DFT results

Task: estimate the HSE06 (relaxed in HSE06) result for O_i in amorphous InGaZnO4 (site of a peroxide dumbbell at defect charge 0, one O lying 1.95 and 2.06 Å from two Zn atoms, its partner 1.90 Å from Ga and 2.32 Å from In) (remark: a learned potential made the glass; not checked against measurements, and a related check on crystals missed; one site in one model).
Answer: effective Hubbard correlation energy U of the defect -1.61 eV

Q: What does DFT-r2SCAN give for substitutional N on the O site in amorphous In-Ga-O (In:Ga = 1:2) (site-averaged value) (remark: a learned potential made the glass; not checked against measurements, and a related check on crystals missed; a single hole may be bound too weakly)?
A: The effective Hubbard correlation energy U of the defect is 0.05 eV.

Q: What does HISS give for N occupying the oxygen site in amorphous 1:1:4 In-Ga-Zn oxide (O site with Ga–O = 1.82 Å and Zn–O = 1.90, 1.94 Å before defect formation) (remark: a learned potential made the glass; not checked against measurements, and a related check on crystals missed; a single hole may be bound too weakly; one site in one model)?
A: The effective Hubbard correlation energy U of the defect is 0.75 eV.

Task: estimate the TASK result for near-interfacial V_O in an amorphous HfO2/InGaZn4O7 bilayer, both layers amorphous (a-InGaZn4O7 side, 5.5 Å from interface 1, local coordination 1 In + 3 Zn) (remark: one site in one model; a nearby site is lower; a lower state of another sort isn't counted; not converged with the cell's size; a lower structure may be missing; the same calculation in HSE06 missed its lab check).
Answer: effective correlation energy U_eff at charge state +1 -0.89 eV

Task: estimate the HSE06 (relaxed in HSE06) result for N occupying the oxygen site in amorphous 1:4:1 In-Ga-Zn oxide (at an O site with original bond lengths of 1.83 and 1.87 Å (Ga–O) and 2.25 Å (In–O)) (remark: a learned potential made the glass; not checked against measurements, and a related check on crystals missed; one site in one model).
Answer: effective Hubbard correlation energy U of the defect 0.77 eV

Task: estimate the DFT-HSE06 result for N occupying the oxygen site in amorphous 10:1:1 In-Ga-Zn oxide (O site with initial bond lengths O–In = 2.08, 2.11, 2.52 Å and O–Zn = 2.09 Å) (remark: a learned potential made the glass; not checked against measurements, and a related check on crystals missed; a single hole may be bound too weakly; one site in one model; may include the glass's own relaxation).
Answer: effective Hubbard correlation energy U of the defect -0.55 eV

Q: What does TASK give for interstitial H atom in the vicinity of the a-Al2O3/a-InGaZnO4 interface (host a-InGaZnO4, depth from interface 1: 0.5 Å, bonded neighbors: 1 O at q = +1, 1 Ga and 1 Zn at q = -1) (remark: one site in one model; the same calculation in HSE06 missed its lab check)?
A: The effective correlation energy U_eff at charge state 0 is -4.67 eV.

Task: estimate the DFT-HSE06 result for self-trapped holes (peroxide, charge state +2) in amorphous Ga-Zn-O (Ga:Zn = 2:1) (on atoms at most a few Å from an O site at the VB maximum, starting bond distances to Ga/Zn/Zn = 1.82/1.90/1.93 Å) (remark: a learned potential made the glass; not checked against measurements, and a related check on crystals missed; a single hole may be bound too weakly; one site in one model).
Answer: effective Hubbard correlation energy U of the defect -0.78 eV

Q: What does HISS give for interstitial O atom in the vicinity of the a-Al2O3/a-InGaZn4O7 interface (7.0 Å into the amorphous InGaZn4O7 from interface 2, bonded to 1 In + 3 Zn at charge +2, bonded to 1 Ga + 2 In + 1 Zn at charge -2) (remark: one site in one model; the defect moves or rebonds away from this site; not converged with the cell's size; the same calculation in HSE06 missed its lab check)?
A: The effective correlation energy U_eff at charge state -1 is -0.94 eV.

Q: What does HSE06 (relaxed in HSE06) give for N occupying the oxygen site in amorphous 2:3:1 In-Ga-Zn oxide (at an O site with original bond lengths of 1.84 and 1.87 Å (Ga–O) and 2.07 Å (In–O)) (remark: a learned potential made the glass; not checked against measurements, and a related check on crystals missed; one site in one model; the glass itself moved as HSE06 relaxed it)?
A: The effective Hubbard correlation energy U of the defect is 0.61 eV.

Q: What does TASK give for a C vacancy near the interface of SiO2 on 4H-SiC(11-20) (site coordinated to 4 Si in the 4H-SiC layer, at a distance of 6.8 Å from interface 2) (remark: one site in one model; the same calculation in HSE06 missed its lab check)?
A: The effective correlation energy U_eff at charge state +1 is 0.04 eV, the effective correlation energy U_eff at charge state 0 is 1.28 eV and the effective correlation energy U_eff at charge state -1 is -0.28 eV.

Task: estimate the HISS result for an O vacancy near the interface of monoclinic HfO2(001) on amorphous SiO2 (1.9 Å into the amorphous SiO2 from interface 2, at a site bonded to 2 Si) (remark: one site in one model; a nearby site is lower; a lower state of another sort isn't counted; the same calculation in HSE06 missed its lab check).
Answer: effective correlation energy U_eff at charge state +1 -3.08 eV

Q: What does DFT-HSE06 give for near-interfacial V_O in an amorphous Al2O3/In3GaZn2O8 bilayer, both layers amorphous (site in the amorphous Al2O3 film, 4.2 Å off interface 2, CN = 3 (Al)) (remark: one site in one model; not converged with the cell's size; an unsure charge correction; a lower structure may be missing; this method missed its lab check)?
A: The effective correlation energy U_eff at charge state +1 is -1.14 eV.

Q: What does DFT-r2SCAN give for interstitial H near the interface of SiO2 on Si(001) (7.1 Å into the Si from interface 1, bonded to 2 Si at charge +1, bonded to 1 Si at charge -1) (remark: one site in one model; its depth differs with its charge; the same calculation in HSE06 missed its lab check)?
A: The effective correlation energy U_eff at charge state 0 is -0.09 eV.

Q: What does DFT-HSE06 give for N occupying the oxygen site in amorphous 1:1:2 In-Ga-Zn oxide (where the host O had one 1.97 Å bond to Zn and three bonds to In of 2.12, 2.17 and 2.30 Å) (remark: a learned potential made the glass; not checked against measurements, and a related check on crystals missed; a single hole may be bound too weakly; one site in one model)?
A: The effective Hubbard correlation energy U of the defect is -0.31 eV.

Task: estimate the DFT-r2SCAN result for an intact O2 molecule in the interstitial space of amorphous In–Ga–Zn oxide (In/Ga/Zn = 5/1/3) (sites beside voids, averaged) (remark: a learned potential made the glass; not checked against measurements, and a related check on crystals missed; the sites that gave a value needn't be typical).
Answer: effective Hubbard correlation energy U of the defect 0.36 eV

Q: What does DD-PBE0 give for N occupying the oxygen site in amorphous 1:3:2 In-Ga-Zn oxide (where the host O had one 1.82 Å bond to Ga and three bonds to Zn of 1.99, 2.00 and 2.02 Å) (remark: a learned potential made the glass; not checked against measurements, and a related check on crystals missed; a single hole may be bound too weakly; one site in one model)?
A: The effective Hubbard correlation energy U of the defect is -0.36 eV.

Q: What does HSE06 (relaxed in HSE06) give for O_i in a-In-Ga-Zn-O (In:Ga:Zn = 3:2:1) (site forming a peroxide in charge state 0, one O bonded to Ga (1.86 Å) and In (2.18 Å), the other to Ga (2.16 Å) and In (2.17 Å)) (remark: a learned potential made the glass; not checked against measurements, and a related check on crystals missed; one site in one model; includes a lasting rearrangement of the glass)?
A: The effective Hubbard correlation energy U of the defect is -0.80 eV.

Task: estimate the HISS result for interstitial H near the interface of amorphous Al2O3 on β-Ga2O3(-201) (1.2 Å into the amorphous Al2O3 from interface 2, bonded to 1 O at charge +1, bonded to 1 Ga at charge -1) (remark: one site in one model; the same calculation in HSE06 missed its lab check).
Answer: effective correlation energy U_eff at charge state 0 -3.80 eV

Q: What does HISS give for an interstitially incorporated O2 molecule in amorphous-phase Ga2O3 (sites beside voids, averaged) (remark: a learned potential made the glass; not checked against measurements, and a related check on crystals missed)?
A: The effective Hubbard correlation energy U of the defect is -0.25 eV.

Task: estimate the HISS result for an O vacancy near the interface in HfO2/SiO2/Si(110) (1.0 Å into the amorphous SiO2 from interface 2, the first interface of SiO2 with HfO2, at a site bonded to 2 Hf + 1 Si) (remark: one site in one model; includes a wider rearrangement of the stack; the same calculation in HSE06 missed its lab check).
Answer: effective correlation energy U_eff at charge state +1 -0.53 eV

Task: estimate the DFT-r2SCAN result for a Si vacancy near the HfO2/Si(001) interface (in Si, 8.5 Å from interface 1 (upper Si(001) face in contact with HfO2), site coordinated by 4 Si) (remark: one site in one model; the same calculation in HSE06 missed its lab check).
Answer: effective correlation energy U_eff at charge state +1 0.43 eV

Task: estimate the DD-PBE0 result for substitutional N on the O site in amorphous In-Zn-O (In:Zn = 2:1) (site-averaged value) (remark: a learned potential made the glass; not checked against measurements, and a related check on crystals missed; a single hole may be bound too weakly).
Answer: effective Hubbard correlation energy U of the defect -0.28 eV

Q: What does HISS give for molecular O2 at an interstitial site in a-Ga-Zn-O (Ga:Zn atomic ratio 1:1) (at a void-edge site hosting molecular O2 (S = 1) at q = 0, one O coordinated to Zn at 2.39 Å and the other to no metal) (remark: a learned potential made the glass; not checked against measurements, and a related check on crystals missed; one site in one model)?
A: The effective Hubbard correlation energy U of the defect is -0.24 eV.